{"formula": "Sn2AlSe5F", "sg": "C2/m, #12", "xc": "PET-MAD, harmonic, on a structure that the potential relaxed and DFT didn't", "frequency of the softest zone-centre optic mode with a machine-learning interatomic potential (negative when imaginary) [cm⁻¹]": 5, "ω_max(Γ) (MLIP, no LO-TO splitting) [cm⁻¹]": 674, "MLIP-predicted frequency of the softest cell-doubling mode (negative for an unstable mode) [cm⁻¹]": -15, "highest phonon frequency from a machine-learned interatomic potential [cm⁻¹]": 724}
{"formula": "Mg3LaN3", "sg": "P63/mmc, #194", "xc": "PET-MAD, harmonic, on a structure that the potential relaxed and DFT didn't", "frequency of the softest zone-centre optic mode with a machine-learning interatomic potential (negative when imaginary) [cm⁻¹]": 59, "ω_max(Γ) (MLIP, no LO-TO splitting) [cm⁻¹]": 681, "MLIP-predicted frequency of the softest cell-doubling mode (negative for an unstable mode) [cm⁻¹]": 39, "imaginary soft-mode frequency from an ML potential (most negative value, 0 if none) [cm⁻¹]": 0, "highest phonon frequency from a machine-learned interatomic potential [cm⁻¹]": 681, "MLIP-predicted mean phonon wavenumber [cm⁻¹]": 319}
{"formula": "Mg3Sr2O5", "sg": "C2/m, #12", "xc": "PET-MAD, harmonic, on a structure that the potential relaxed and DFT didn't", "frequency of the softest zone-centre optic mode with a machine-learning interatomic potential (negative when imaginary) [cm⁻¹]": 76, "ω_max(Γ) (MLIP, no LO-TO splitting) [cm⁻¹]": 632, "MLIP-predicted frequency of the softest cell-doubling mode (negative for an unstable mode) [cm⁻¹]": 51, "imaginary soft-mode frequency from an ML potential (most negative value, 0 if none) [cm⁻¹]": 0, "highest phonon frequency from a machine-learned interatomic potential [cm⁻¹]": 644, "MLIP-predicted mean phonon wavenumber [cm⁻¹]": 328}
{"formula": "In2Ca2SrN4", "sg": "P21/m, #11", "xc": "PET-OMat, harmonic, on a structure that the potential relaxed and DFT didn't", "frequency of the softest zone-centre optic mode with a machine-learning interatomic potential (negative when imaginary) [cm⁻¹]": 14, "ω_max(Γ) (MLIP, no LO-TO splitting) [cm⁻¹]": 1536, "MLIP-predicted frequency of the softest cell-doubling mode (negative for an unstable mode) [cm⁻¹]": 7, "imaginary soft-mode frequency from an ML potential (most negative value, 0 if none) [cm⁻¹]": 0, "highest phonon frequency from a machine-learned interatomic potential [cm⁻¹]": 1536, "MLIP-predicted mean phonon wavenumber [cm⁻¹]": 269}
{"formula": "Au2Al3Si5", "sg": "P2/c", "xc": "PET-MAD, harmonic, on a structure that the potential relaxed and DFT didn't", "frequency of the softest zone-centre optic mode with a machine-learning interatomic potential (negative when imaginary) [cm⁻¹]": 19, "ω_max(Γ) (MLIP, no LO-TO splitting) [cm⁻¹]": 509, "MLIP-predicted frequency of the softest cell-doubling mode (negative for an unstable mode) [cm⁻¹]": 8, "imaginary soft-mode frequency from an ML potential (most negative value, 0 if none) [cm⁻¹]": 0, "highest phonon frequency from a machine-learned interatomic potential [cm⁻¹]": 509, "MLIP-predicted mean phonon wavenumber [cm⁻¹]": 258}
{"formula": "GaCuTi6", "sg": "P4/mmm, #123", "xc": "a learned potential, harmonic, on a structure that the potential relaxed and DFT didn't", "frequency of the softest zone-centre optic mode with a machine-learning interatomic potential (negative when imaginary) [cm⁻¹]": 85, "ω_max(Γ) (MLIP, no LO-TO splitting) [cm⁻¹]": 292, "MLIP-predicted frequency of the softest cell-doubling mode (negative for an unstable mode) [cm⁻¹]": 43, "imaginary soft-mode frequency from an ML potential (most negative value, 0 if none) [cm⁻¹]": 0, "highest phonon frequency from a machine-learned interatomic potential [cm⁻¹]": 292, "MLIP-predicted mean phonon wavenumber [cm⁻¹]": 188}
{"formula": "Ti3Y2B2", "sg": "P2/m, #10", "xc": "PET-OMat, harmonic, on a structure that the potential relaxed and DFT didn't", "frequency of the softest zone-centre optic mode with a machine-learning interatomic potential (negative when imaginary) [cm⁻¹]": 12, "ω_max(Γ) (MLIP, no LO-TO splitting) [cm⁻¹]": 780, "MLIP-predicted frequency of the softest cell-doubling mode (negative for an unstable mode) [cm⁻¹]": -91, "imaginary soft-mode frequency from an ML potential (most negative value, 0 if none) [cm⁻¹]": -91, "highest phonon frequency from a machine-learned interatomic potential [cm⁻¹]": 784}
{"formula": "Ca4SiO2", "sg": "C2/m", "xc": "PET-MAD, harmonic, on a structure that the potential relaxed and DFT didn't", "frequency of the softest zone-centre optic mode with a machine-learning interatomic potential (negative when imaginary) [cm⁻¹]": 5, "ω_max(Γ) (MLIP, no LO-TO splitting) [cm⁻¹]": 537, "MLIP-predicted frequency of the softest cell-doubling mode (negative for an unstable mode) [cm⁻¹]": -51, "imaginary soft-mode frequency from an ML potential (most negative value, 0 if none) [cm⁻¹]": -51, "highest phonon frequency from a machine-learned interatomic potential [cm⁻¹]": 539}
{"formula": "TiSi2N4", "sg": "Pnma, #62", "xc": "PET-MAD, harmonic, on a structure that the potential relaxed and DFT didn't", "frequency of the softest zone-centre optic mode with a machine-learning interatomic potential (negative when imaginary) [cm⁻¹]": 87, "ω_max(Γ) (MLIP, no LO-TO splitting) [cm⁻¹]": 1084, "MLIP-predicted frequency of the softest cell-doubling mode (negative for an unstable mode) [cm⁻¹]": 54, "imaginary soft-mode frequency from an ML potential (most negative value, 0 if none) [cm⁻¹]": 0, "highest phonon frequency from a machine-learned interatomic potential [cm⁻¹]": 1084, "MLIP-predicted mean phonon wavenumber [cm⁻¹]": 537}
{"formula": "WIr2Te6", "sg": "P-1, #2", "xc": "PET-MAD, harmonic, on a structure that the potential relaxed and DFT didn't", "frequency of the softest zone-centre optic mode with a machine-learning interatomic potential (negative when imaginary) [cm⁻¹]": 41, "ω_max(Γ) (MLIP, no LO-TO splitting) [cm⁻¹]": 218, "MLIP-predicted frequency of the softest cell-doubling mode (negative for an unstable mode) [cm⁻¹]": 5, "imaginary soft-mode frequency from an ML potential (most negative value, 0 if none) [cm⁻¹]": 0, "highest phonon frequency from a machine-learned interatomic potential [cm⁻¹]": 219, "MLIP-predicted mean phonon wavenumber [cm⁻¹]": 122}
{"formula": "BaY2SnSe6", "sg": "C2/m", "xc": "PET-MAD, harmonic, on a structure that the potential relaxed and DFT didn't", "frequency of the softest zone-centre optic mode with a machine-learning interatomic potential (negative when imaginary) [cm⁻¹]": 37, "ω_max(Γ) (MLIP, no LO-TO splitting) [cm⁻¹]": 248, "MLIP-predicted frequency of the softest cell-doubling mode (negative for an unstable mode) [cm⁻¹]": 23, "imaginary soft-mode frequency from an ML potential (most negative value, 0 if none) [cm⁻¹]": 0, "highest phonon frequency from a machine-learned interatomic potential [cm⁻¹]": 250, "MLIP-predicted mean phonon wavenumber [cm⁻¹]": 127}
{"formula": "ZnGa2SiO6", "sg": "P2/m", "xc": "PET-MAD, harmonic, on a structure that the potential relaxed and DFT didn't", "frequency of the softest zone-centre optic mode with a machine-learning interatomic potential (negative when imaginary) [cm⁻¹]": 56, "ω_max(Γ) (MLIP, no LO-TO splitting) [cm⁻¹]": 1081, "MLIP-predicted frequency of the softest cell-doubling mode (negative for an unstable mode) [cm⁻¹]": 28, "imaginary soft-mode frequency from an ML potential (most negative value, 0 if none) [cm⁻¹]": 0, "highest phonon frequency from a machine-learned interatomic potential [cm⁻¹]": 1103, "MLIP-predicted mean phonon wavenumber [cm⁻¹]": 424}